Calculated properties

Crystal & Theory & Remark & Adsorption energy relative to the free atom (negative = bound) [eV] \\
\hline
single Mo adatom on Al(111) with 0.25 ML Cu substituted into the top layer & PBEsol & the same calculation in r2SCAN+rVV10 missed its lab check on metal adatoms; the adatom is metastable, as it's lower once it enters or rearranges the surface; the adatom is partly embedded, or the surface buckles under it; functionals disagree on its spin; the added element's arrangement is assumed & -4.732 \\
a single Pd adatom on Cu(100) & r2SCAN+rVV10 & this method missed its lab check on metal adatoms & -3.981 \\